{"formula": "hydroxylated α-cristobalite SiO2(101) with 4.9 single silanols per nm²", "case": "reaction O-Co(C5H5)* + H2 → O-CoH* + CpH (co-reactant's ligand exchange; following O-H* + CoCp2 → O-Co(C5H5)* + CpH; the grafted Co is bonded to one O and one OH of the surface), 1.63 nm² supercell", "xc": "HSE06-D3(BJ)//r²SCAN+rVV10", "remark": "not checked against measurements; its electronic state is in doubt; the reference surface isn't in its lowest form", "adsorption energy of the reactant before it reacts (negative values mean binding) [eV]": -0.13, "E_rxn (separated products vs. separated reactants) [eV]": 0.90, "E_rxn with the gaseous product still adsorbed, relative to the separated reactants [eV]": 0.44}
{"formula": "Mo-doped ZnO (P63mc, 1.39% of Zn sites substituted, 5.9×10²⁰ cm⁻³)", "case": "periodically repeated neutral impurity with 3m point symmetry, at the pure host's r2SCAN lattice constants, SOC not included", "xc": "LAK on r²SCAN geometries", "remark": "not checked against measurements; the Fermi level is uncertain", "Fermi level position with respect to the conduction band edge (EF − Ec) [eV]": 1.162}
{"formula": "one adsorbed Co atom on a (110)-oriented Ta substrate compressed by 3% along both in-plane directions", "xc": "transition-state theory on RPBE with r²SCAN+rVV10's prefactor", "remark": "not checked against measurements; functionals disagree on its spin", "jump rate per path along the easiest diffusion direction at 25 °C [s⁻¹]": 13000, "jump rate per path along the easiest diffusion direction at 100 °C [s⁻¹]": 610000, "jump rate per path along the easiest diffusion direction at 250 °C [s⁻¹]": 4.8e+07, "jump rate per path along the easiest diffusion direction at 400 °C [s⁻¹]": 5.4e+08}
{"formula": "CH3 adsorbed on Al/Co-terminated CoAl(110) precovered with 6.6 CO per nm²", "case": "0.91 nm² cell", "xc": "RPBE//rev-vdW-DF2", "remark": "the same calculation in rev-vdW-DF2 missed its lab check on clean surfaces", "energy of adsorption (negative = exothermic) [eV]": -1.14, "adsorption energy relative to that on the clean surface (positive = destabilized) [eV]": 0.56}
{"formula": "amorphous In-Zn oxide (In:Zn = 1:3)", "case": "O atom (bonded to 2 In and 2 Zn; 2.65 Å from the defect) at an O vacancy (charge +2; the missing O was bonded to 3 In and 1 Zn; nearest metals In at 2.0 Å, Zn at 2.3 Å, In at 2.4 Å, In at 2.7 Å and In at 3.5 Å)", "xc": "r²SCAN", "remark": "such values missed their lab check; a learned potential made the glass; includes a lasting rearrangement of the glass; the sign means little, as η is near 1", "nuclear quadrupole coupling constant C_Q of ¹⁷O [MHz]": 2.87, "quadrupole asymmetry parameter η": 0.99}
{"formula": "amorphous In-Ga-Zn-O (In:Ga:Zn = 5:1:3)", "case": "Zn atom (bonded to 4 O; 2.97 Å from the defect) at an O vacancy holding one H (charge -1; as H on metal; the missing O was bonded to 2 In and 2 Zn; nearest metals In at 1.7 Å, In at 2.0 Å, Zn at 2.3 Å, Zn at 2.9 Å and Ga at 3.6 Å)", "xc": "r²SCAN", "remark": "such values missed their lab check; a learned potential made the glass; it may ionize in a larger cell; metals trap two of the electrons, and in HSE06 such forms are almost never as stable as charge +1", "⁶⁷Zn C_Q [MHz]": -24.6, "quadrupole asymmetry parameter η": 0.54}
{"formula": "diffusion of the pair of substitutional Ni and a vacancy on Al sites along the Σ3 (111)[1-10] symmetric tilt grain boundary in CsCl-type IrAl", "xc": "RPBE", "remark": "not checked against measurements", "defect segregation energy with respect to bulk IrAl (negative = bound) [eV]": 2.21}
{"formula": "Cu at the Σ9 (114)[1-10] symmetric tilt grain boundary in fcc Rh", "case": "substituting for Rh, 3.26 solute atoms per nm²", "xc": "r²SCAN", "shortest copper-rhodium distance [Å]": 2.51, "shortest Cu–Cu interatomic distance [Å]": 2.69, "Bader charge on the copper solute [e]": 0.19, "normal expansion relative to the clean grain boundary [Å]": -0.06}
{"formula": "bare Mo(110)", "case": "band of the W-F stretch of F bonded to Mo and W (2 modes per cell) at the reacting site before the step WF5* → WF4* + F* (earlier: WF6 dissociates at its bond to F), 1.1 nm² cell", "xc": "GGA-PBEsol", "remark": "not checked against measurements", "infrared intensity per cell for polarization perpendicular to the surface [km/mol]": 3.7}
{"formula": "aluminum nitride (AlN)", "case": "Ge_Al–O_N center, charge +1, spin 1/2, about Cs symmetry, nucleus: N with 1 Ge at 1.90 Å and 3 Al at 1.90 to 1.93 Å, 1.9 Å from the atom with the most spin", "xc": "r²SCAN on HSE06 geometries", "remark": "this charge is never the stable one", "¹⁴N quadrupole coupling constant e²qQ/h [MHz]": 1.79, "atomic spin population (Voronoi partitioning) [electrons]": 0.110}
{"formula": "N on O's site near the interface of SiO2 on Si(001)", "case": "0.3 Å into the Si from interface 2, at a site bonded to 2 Si", "xc": "HSE", "remark": "one site in one model", "total spin moment in charge state -1 [μ_B]": 0.00, "nearest-neighbour distance of the N atom (N–Si), q = -1 [Å]": 1.634, "net atomic charge on the N atom from IAO population analysis, charge state -1 [e]": -1.16}
{"formula": "clean Ni(111)", "case": "ordered monolayer of the carboxylic acid C13H26O2 (R-COOH → RCOO* + ½ H2, R = dodecyl)", "xc": "optB88-vdW on rev-vdW-DF2 geometries", "remark": "this kind of calculation missed its lab check", "packing density with the lowest energy per molecule among 3.85, 4.81 and 5.5 [molecules/nm²]": 4.81}
{"formula": "gaseous InMe3(NHMe2)", "case": "name: (dimethylamine)trimethylindium", "xc": "G0W0@ωB97X-D3(BJ)//ωB97X-D3(BJ)", "negative of the energy of occupied level 1 relative to vacuum, counted from the highest, degenerate levels grouped [eV]": 8.6}
{"formula": "protonolysis reaction WCl4F(g) + HF(g) → WCl3F2(g) + HCl(g)", "xc": "ωB97M-V//ωB97X-D3(BJ)", "remark": "this method missed its lab check on transition metals' reaction enthalpies; strong spin-orbit coupling is left out", "ΔH_rxn at 298 K [kJ mol⁻¹]": -20.0, "reaction Gibbs free energy (T = 100 °C, p = 1 bar) [kJ mol⁻¹]": -21.1, "reaction Gibbs free energy (T = 200 °C, p = 1 bar) [kJ mol⁻¹]": -21.5, "reaction Gibbs free energy (T = 300 °C, p = 1 bar) [kJ mol⁻¹]": -21.8, "reaction Gibbs free energy (T = 400 °C, p = 1 bar) [kJ mol⁻¹]": -22.2}
{"formula": "perovskite cell of 8 SrTiO3 units with co-substitution of 4 Sr by Ba and 4 Ti by Zr", "case": "single quasirandom supercell, lattice fixed at its zero-stress parameters, P1 symmetry, a ≤ b ≤ c in pseudocubic notation, single-domain state at 0 K", "xc": "GGA-PBEsol", "remark": "the same calculation in r2SCAN+rVV10 missed its lab check; the cell is polar, so this may be a frozen ferroelectric's response; omits the quantum motion that keeps real SrTiO3 non-polar", "isotropic average of the static dielectric tensor": 68.3, "static εr (E ∥ a)": 73.4, "static relative permittivity along the b axis": 73.0, "static dielectric tensor component εcc": 58.6}
{"formula": "parallel MgCl2 (top)/ZrS2 (bottom) bilayer along the AbC AbC → AbC BcA sliding path", "case": "sites labeled bottom to top, uppercase for anions and lowercase for cations, strained to the same lattice parameter", "xc": "optB86b-vdW", "remark": "not checked against measurements; this method probably binds layers somewhat too strongly", "interlayer binding energy (AbC AbC stacking) [meV Å⁻²]": 18.07, "sliding barrier out of AbC AbC stacking [meV per unit cell]": 16.16, "area-normalised sliding barrier from the AbC AbC stacking [meV Å⁻²]": 1.405, "barrier to interlayer sliding from the AbC BcA stacking order [meV per unit cell]": 6.43}